DFT results

| Formula | Space group | System | measured | Functional | Remark | Highest optical phonon frequency at Γ [1/cm] |
|---|---|---|---|---|---|---|
| KHgO | C2/m | - | - | GGA-PBEsol | without LO-TO splitting | 386 |
| YLuLa2O6 | P-3m1 | - | - | MACE-MPA-0 (machine-learned potential) | without LO-TO splitting | 511 |
| Pd8Ag | I4/mmm | - | - | GFN1-xTB (tight binding) | without LO-TO splitting | 168 |
| ScAl6BN8 | P3m1 | - | - | PET-OMat-S (machine-learned potential) | without LO-TO splitting | 1104 |
| Ba2BiTaO6 | R-3 | at 6 GPa | - | GGA-PBEsol | without LO-TO splitting | 798 |
| W2Nb3Ni | Pmmm | - | - | GGA-PBEsol | without LO-TO splitting | 223 |
| NaRb2Ag3BiSb | R3m | - | - | GGA-PBEsol | without LO-TO splitting | 191 |
| Ti6CoAg | I4/mmm | - | - | HSE06 | without LO-TO splitting | 293 |
| Sc3Au2Zn2In2 | Cm | - | - | GGA-PBEsol | without LO-TO splitting | 229 |
| ordered ZrAuAl1.5Ga0.5 | Fmmm | - | - | PET-MAD-S 1.6 (machine-learned potential) | without LO-TO splitting | 340 |
| FeCo5Pd | R3m | - | - | EAM (force field) | without LO-TO splitting | 302 |
| IrCo2Ni2Al5 | R3m | - | - | PET-OMat-S (machine-learned potential) | without LO-TO splitting | 352 |
| P2O2Te | I4/mmm | - | - | r²SCAN | without LO-TO splitting | 422 |
| HfPdNi2Si4 | Pm | - | - | PET-OMat-S (machine-learned potential) | without LO-TO splitting | 428 |
| C20H14N2O8 | P-1 | - | - | r2SCAN+D3(BJ) | without LO-TO splitting | 3219 |
| α-Li3N | - | +2% biaxial strain in the (0001) plane, other dimensions held | - | r2SCAN+D4 | without LO-TO splitting | 694 |
| Sc5NiAg4 | P4/mmm | - | - | GGA-PBEsol | without LO-TO splitting | 244 |
| PbZnS2 | P4/mmm | - | - | SOGGA | without LO-TO splitting | 245 |
| zinc blende CdSe | F-43m | - | zone-centre TO phonon 169 cm⁻¹ (zincblende, 300 K) | Stillinger-Weber (force field) | without LO-TO splitting | 260 |
| Fe2PtNiN | P4/mmm | - | - | GGA-PBEsol | without LO-TO splitting | 629 |
| Nb2Rh2AlSb | I-42d | - | - | GGA-PBEsol | without LO-TO splitting | 320 |
| Ti2VW3 | P4/mmm | - | - | GGA-PBEsol | without LO-TO splitting | 274 |
| scheelite ErAsO4 | - | - | - | MACE-MPA-0 (machine-learned potential) | without LO-TO splitting | 767 |
| Co3Fe | P63/mmc | - | - | EAM (force field) | without LO-TO splitting | 310 |